Computed values

With DFT (PBEsol), we obtain for a nanosheet of PbSe [Cmcm] (1-layer slab) an ionization energy of 4.5 eV.
With DFT (PBE), we obtain for the (010) face of ordered InP0.6As0.4 [Cm] (film thickness 4.3 Å) an ionization energy of 5.3 eV.
Calculations on the (11-20) face of Ca4Sb2Se [P-6m2] (film thickness 5.0 Å) with DFT (PBE) yield an ionization energy of 2.6 eV.
Calculations on the (110) face of rutile ZnF2 (film thickness 13.6 Å) with PBEsol+D3 yield an ionization energy of 8.2 eV.